Calculated properties

aqueous Si-N bond scission in Si(OH)3-NH2 (a cluster representing silicon nitride) by H3PO4 in the presence of H3O⁺, 3 further explicit waters, etchant at 1 mol/L, its parts already together, associative path by PBE0-D3(BJ)/SMD//B3LYP-D4 (remark: this method missed its lab check) => activation free energy from the separated reactants to the first transition state (Si–O bond formation) at 25 °C -5.9 kJ/mol, ΔGIM relative to the sum of the isolated reactants (adduct intermediate, T = 25 °C) -35.8 kJ/mol, free energy of the second transition state (Si–N bond breaking and hydrogen transfer) with respect to the isolated reactants at 25 °C -11.7 kJ/mol
fluorinated monoclinic HfO2(-111), with 18.3 F per nm², surface Hf atom (bonded to 3 O and 4 F, and to F of the adsorbate; 2.2 Å below the adsorbate-free surface's top heavy atom) beside intact adsorbed MoF6, coverage 0.76 per nm² by HSE06 ΔSCF on r2SCAN+rVV10 geometries (remark: its lab check passed, but had no case like this; the surface is metastable, as it has a lower form; a bond of the surface opens; less sure for a transition metal in a compound) => ΔBE(Hf 4f7/2) vs. the substrate peak 1.14 eV
N1 Ta2 (P-31m), La diffusing by the vacancy mechanism, on Ta's site, paired with a vacancy of Ta, rich limits set by the pure elements or spontaneous vacancies, ignoring other compounds by PBEsol on r2SCAN geometries (remark: the same calculation in r2SCAN missed its lab check; diffusion in real samples may be far faster) => Ea for diffusion, equilibrium cv, Ta-rich 6.10 eV, Ea for diffusion, equilibrium cv, N-rich 4.52 eV
gas-phase abstraction from the tantalum complex Ta(N(CH3)2)5 by CH3, yielding Ta(CH3NCH2)(N(CH3)2)4 and CH4 by PW6B95-D3(BJ)//ωB97X-D3(BJ) (remark: the same calculation in ωB97M-V missed its lab check on activation energies) => activation enthalpy ΔH‡ at 298 K for the doublet pathway from isolated reactants 18.4 kJ/mol
amorphous SiO2 with 4.1 F per nm², etch step (*O)SiF3 + COF2(g) → *OCOF + SiF4(g) (COF2 breaking the last Si-O back bond; once the site has reacted with 2 HF), at the Si that starts bonded to F at 1.56, F at 1.57, F at 1.57 and O at 1.60 Å, whose 1.60 Å bond breaks, 1.45 nm² cell by HSE06-D3(BJ)//r2SCAN+rVV10 with a CCSD(T) cluster correction (remark: not checked against measurements; one patch of a glass that a learned potential made; one site of one small amorphous model; the surface is metastable, as it has a lower form) => pre-reaction adsorption energy (negative = favorable) -0.32 eV, net energy change from isolated reactants to isolated products 0.19 eV, energy of the adsorbed products relative to the separated reactants -0.20 eV
Cu (Fm-3m), B atom adsorption on the (100) surface, unreconstructed, with the step along [011], on the vicinal (9 -1 1) surface with terraces 11.4 Å wide, one B per 7.6 Å of step, with B at the step, bonded to 2 Cu of the step's foot and 2 Cu of the terrace by PBEsol (remark: converged only to about 0.04 eV) => work-function shift Δφ with respect to the clean surface 0.05 eV
In-Zn-O in the amorphous phase (In:Zn at. ratio 5:1), In atom (bonded to 5 O; 3.49 Å from the defect) at an O vacancy holding two H (charge +2; as one H on metal and a hydroxyl; the missing O was bonded to 3 In; nearest metals In at 2.0 Å, In at 2.3 Å, In at 2.7 Å, Zn at 2.8 Å and In at 3.5 Å) by r²SCAN (remark: not checked against measurements; a learned potential made the glass; without the cell's charged background, about 0.2 eV higher per unit of positive charge; with the core hole its sign may differ) => initial-state ΔBE(In 1s) vs. the In mean in the defect-free film 0.29 eV, initial-state In 1s core-level shift (CLS) from the same atom's binding energy in the pristine structure 0.01 eV
uncovered (111) face of Y2O3 in its bixbyite form, O atom (in C5H7O2; bonded to C, and to Y of the surface) of reacted acetylacetone (enol) (split into C5H7O2 (on Y) and H (on O)), coverage 0.52 per nm² by r2SCAN ΔSCF on r2SCAN+rVV10 geometries (remark: not checked against measurements; other products may be lower) => core-level shift (CLS) of O 1s with respect to O bound to C in the free acetylacetone molecule -0.61 eV, initial-state part of the O 1s shift (relative to O bonded to C in gaseous Hacac) 0.74 eV, core-hole screening contribution to the O 1s shift relative to O bonded to C in gaseous pentane-2,4-dione -1.35 eV
reaction Ti(N(CH3)2)3(Cp)* → Ti(N(CH3)2)2(Cp)* + N(CH3)2* on Si-terminated C54-TiSi2(111) precovered with 13.2 H per nm², 1.82 nm² cell by rev-vdW-DF2 (remark: this method missed its lab check on clean surfaces' barriers; the surface itself rearranges; counts from the reactant's rearranged layer; the top may be too high, as its layer is in a higher form than the reactant's; the search may have missed a lower arrangement of the layer; may include a further rebuilding of the surface) => ETS − E(gas-phase reactant) 0.34 eV
reaction Ru(EtCp)(dmpd)* + O* → Ru(CH3C(CH2)CHC(CH2)CH2)(EtCp)* + OH* on Ru(10-15), dmpd: 2,4-dimethylpentadienyl by harmonic transition-state theory on optB88-vdW//rev-vdW-DF2 (remark: the same calculation in rev-vdW-DF2 missed its lab check on barriers; an adsorbate's ring lies on the surface, and has nearly left its metal; the barrier may be far too high, as the path may not begin at the reactant's lowest pose) => 300 °C reverse rate constant per site at unit coverages, log10(k/s⁻¹) -12.2
Si, Au-Cr pair (Au(Si)–Cr(i)), charge 0, spin 3/2, about C3v symmetry, nucleus: Si with 3 Si at 2.35 to 2.36 Å, 1 Au at 2.50 Å and 1 Cr at 2.69 Å, 2.69 Å from the atom with the most spin, mean of 3 alike by DD-PBE0 on HSE06 geometries (remark: may be spin-contaminated; sensitive to the k-mesh; the isotropic part lacks core polarization) => isotropic part of the ²⁹Si hyperfine tensor 35.5 MHz, anisotropic part b of the silicon-29 hyperfine interaction (where A∥ = a + 2b) 5.68 MHz
rutile SnO2, In atom occupying a Sn lattice site (InSn), net spin 2 μB at charge +1 and 1 μB at charge 0 by HSE06 + one-dimensional multiphonon theory (remark: from an extrapolated curve; other routes probably dominate; such values missed their lab check badly, and real capture can be far faster) => electron capture cross section by direct multiphonon emission at 300 K for the defect in charge state +1 1.1e-22 cm², electron capture cross section by direct multiphonon emission at 150 K for the defect in charge state +1 1.1e-23 cm², electron capture cross section by direct multiphonon emission at 450 K for the defect in charge state +1 6.1e-22 cm², direct multiphonon rate coefficient for electron capture at T = 300 K into the defect with initial charge q = +1 2.7e-15 cm³/s, thermal activation energy of σn near 300 K, electron capture at q = +1 0.11 eV
t-ZrO2:Tb (P42/nmc) with 18.8% Tb on the cation sublattice and 4.69% charge-compensating V_O on the O sublattice, stress-free, one quasi-random Zr26Tb6O61 cell by LDA (remark: not checked against measurements; nearer to cubic than to tetragonal) => shortest lattice parameter of the pseudocubic cell 5.090 Å, intermediate pseudo-cubic cell parameter 5.094 Å, longest pseudocubic lattice parameter 5.096 Å
clean Pt(111) surface, surface Pt atom (bonded to 9 Pt, and to Si of the adsorbate; 0.1 Å above the adsorbate-free surface's top heavy atom) beside reacted SiHCl3 (split into Cl3Si (on Pt) and H (on Pt)), coverage 0.94 per nm² by RPBE ΔSCF on r2SCAN+rVV10 geometries (remark: its lab check passed, but had no case like this; other products may be lower) => Pt 4f7/2 core-level binding energy relative to EF (calibrated against one experimental peak) 71.67 eV, ΔBE(Pt 4f7/2) vs. the substrate peak 0.61 eV
the aqueous cleavage of the Si-N bond of SiF3-NHSiH3 (a cluster model of silicon nitride) by water (helped by H2SO4), 3 further explicit waters, etchant at 1 mol/L, its parts already together, associative path by ωB97M-V/SMD//B3LYP-D4 (remark: this method missed its lab check; rough, as its top isn't a saddle; ωB97M-V's Si-N barriers are far below those from measured etch rates) => largest free energy barrier at 25 °C measured from the reactants or any preceding on- or off-pathway minimum 48.2 kJ/mol
β-Si3N4 (P63/m), Ge-vacancy pair (GeSi–VN), in its lowest form at each charge by r²SCAN (remark: not checked against measurements) => lowest principal value of the defect elastic dipole, q = -1, Fermi energy at the valence-band maximum (expansion positive) -9.7 eV, median eigenvalue of Pij for q = -1 and EF = Ev (positive = lattice expansion) -0.9 eV, maximum eigenvalue of the elastic dipole tensor Pij for q = -1 and EF = E_VBM (positive = expansive) 16.9 eV
the reactant complex of the gas-phase silylation Co(tmeda)Cl2 + SiHCl3 → Co(SiCl3)(tmeda)Cl + HCl, quartet; tmeda: tetramethylethylenediamine by PW6B95-D3(BJ)//ωB97X-D3(BJ) (remark: not checked against measurements) => enthalpy at 298 K with respect to the infinitely separated reactants -25.2 kJ/mol
cubic perovskite SrTiO3, Ag interstitial (Ag(i)) by HSE06 (remark: a lower state may be missing; this method missed its lab check on levels) => zero-phonon transition energy for electron capture by the q = +2 defect 1.70 eV, Franck–Condon shift for electron capture at charge +2 1.28 eV, average phonon energy ⟨ħω⟩ for electron trapping at a defect of charge +2 72 meV, lower bound to the Huang-Rhys S factor for electron capture at a centre in charge state +2 17.7, configuration-coordinate crossing-point barrier for electron capture by the +2 charge state 0.03 eV
amorphous In-Ga-Zn oxide (In:Ga:Zn = 4:1:1), In atom (bonded to 5 O; to 4 O without the defect; 3.39 Å from the defect) at interstitial H (charge -1; as a hydroxyl; nearest metals In at 2.6 Å, In at 2.6 Å, In at 2.7 Å, Ga at 3.1 Å and In at 3.1 Å) by r²SCAN (remark: such values missed their lab check, which had only other elements; a learned potential made the glass; metals trap two of the electrons, and in HSE06 such forms are almost never as stable as charge +1; includes a lasting rearrangement of the glass) => quadrupole coupling constant C_Q of ¹¹⁵In 211 MHz, EFG asymmetry parameter η 0.28
Rh at one Si site 4.5 Å deep in the Si-terminated hexagonal MoSi2(10-11) slab by BEEF-vdW on rescaled rev-vdW-DF2 geometries (remark: the same calculation in rev-vdW-DF2 missed its lab check on pure metals) => E_sub (Rh replacing Si, solid Rh and Si as references) 1.47 eV
Se1 Zn1, Ge atom occupying a Se lattice site (GeSe) by r2SCAN with HSE06 band edges (remark: a further charge may be stable; a charge may not be stable) => highest stable charge state 4 e
a-Ga-Zn-O (Ga:Zn = 1:2) containing an Cl_i defect, mean over sites by DD-PBE0 (remark: a learned potential made the glass; not checked against measurements; a lower hop is often missed; one hop doesn't show how mobile it is) => minimum single-hop activation energy for Cl migration, q = -1 0.88 eV
Na_1 on clean RuAl(110) by transition-state theory on rev-vdW-DF2 (remark: the same calculation in r2SCAN+rVV10 missed its lab check on barriers; the prefactor is assumed, and may be tenfold off) => per-path rate constant for hopping in the lowest-barrier direction at 25 °C 7.2e+10 s⁻¹
In-Ga-O in the amorphous phase (In:Ga at. ratio 2:1), Ga atom (with a share of the trapped electrons; neighbours O at 1.90, 1.91 and 1.92 Å; nearest metal Ga at 2.55 Å; 1.57 Å from the defect) at an O vacancy (charge 0; the missing O was bonded to 2 In and 2 Ga; nearest metals Ga at 1.6 Å, Ga at 1.7 Å, In at 2.6 Å, In at 2.8 Å and Ga at 3.4 Å) by LAK ΔSCF on r2SCAN geometries (remark: not checked against measurements; a learned potential made the glass; includes a lasting rearrangement of the glass) => Ga 2p BE shift vs. mean Ga BE of the defect-free film 0.05 eV
rhombohedral LaAlO3, N-N pair (NO–NO), charge 0, atom: Al with 4 O at 1.81 to 1.97 Å and 2 N at 1.86 to 1.89 Å, 1.9 Å from the defect by r²SCAN => net Bader charge on Al in the ground state 2.49 e, change in Al Bader charge relative to the perfect crystal -0.03 e
amorphous In-Ga oxide (In:Ga = 1:2), O atom (bonded to 2 In and 1 Ga; 2.18 Å from the defect) at an O vacancy with two H 3.5 and 4.1 Å away (charge 0; as two H on metals; the missing O was bonded to 1 In and 2 Ga; the metals nearest to the vacant site are Ga at 2.0 Å, In at 2.0 Å, Ga at 2.3 Å, In at 3.0 Å and In at 3.5 Å) by r²SCAN (remark: such values missed their lab check; a learned potential made the glass) => ¹⁷O quadrupole coupling C_Q (eQV_zz/h) 5.64 MHz, EFG asymmetry parameter η 0.55
reaction MeCpH* → (MeCp)* + H* on Al-terminated D023-ZrAl3(110), MeCpH: 1-methylcyclopentadiene by r2SCAN+rVV10//rev-vdW-DF2 (remark: the same calculation in rev-vdW-DF2 missed its lab check) => Ea from the adsorbed reactant 0.86 eV, ETS − E(gas-phase reactant) -0.30 eV
clean Rh(111) surface, band of the symmetric Co-C stretch of CH bonded to two C and Co (one mode per cell) at the reacting site after the step CoCp(CO)2 → Co(C5H5)(CO)* + CO*, 1.0 nm² cell by rev-vdW-DF2 (remark: the product may have lower forms) => average bond length for the stretching mode 2.069 Å
O_i close to the Ge(001)–HfO2 boundary, 0.5 Å into the Ge from interface 1, the upper (001) face of Ge against HfO2, bonded to 2 Ge at charge +2, bonded to 1 Ge + 1 Hf at charge -2 by TASK (remark: one site in one model; includes a wider rearrangement of the stack; the defect moves or rebonds away from this site; not converged with the cell's size; its depth differs with its charge; the same calculation in HSE06 missed its lab check) => trap energy ET − EV for the 0/-2 transition, referenced to the Ge valence band 0.68 eV
prereaction complex for gas-phase formation of Ta(CH3)2Cl3 and CH4 from Ta(CH3)3Cl2 and HCl by protonolysis, singlet by ωB97X-D3(BJ) => interatomic distance R(Ta-C) for the bond cleaved during the reaction 2.14 Å, Ta-C MBO (bond broken on reaction) 1.12, interatomic distance R(H-Cl) for the bond cleaved during the reaction 1.29 Å, H-Cl MBO (bond broken on reaction) 0.95, r(Ta–Cl) for the bond made in the reaction 4.01 Å, Ta–Cl Mayer BO (bond made in the reaction) 0.06
amorphous InGaZnO4, O atom (bonded to 3 In and 1 Ga; 3.32 Å from the defect) at an O vacancy holding one H (charge -1; as H on metal; the missing O was bonded to 3 In and 1 Zn; nearest metals In at 1.7 Å, Zn at 1.7 Å, In at 2.1 Å, In at 2.5 Å and Ga at 3.6 Å) by r²SCAN (remark: such values missed their lab check; a learned potential made the glass; it may ionize in a larger cell; metals trap two of the electrons, and in HSE06 such forms are almost never as stable as charge +1) => ¹⁷O quadrupole coupling C_Q (eQV_zz/h) 2.01 MHz, EFG asymmetry parameter η 0.84
the reactant complex of the gas-phase ligand exchange TaH2I3 + AlH3 → TaH3I2 + AlH2I, singlet by ωB97X-D3(BJ) => interatomic distance R(Ta-I) for the bond cleaved during the reaction 2.62 Å, Ta-I MBO (bond broken on reaction) 1.29, interatomic distance R(Al-H) for the bond cleaved during the reaction 1.72 Å, Al-H MBO (bond broken on reaction) 0.40, r(Ta–H) for the bond made in the reaction 1.88 Å, Ta–H Mayer BO (bond made in the reaction) 0.49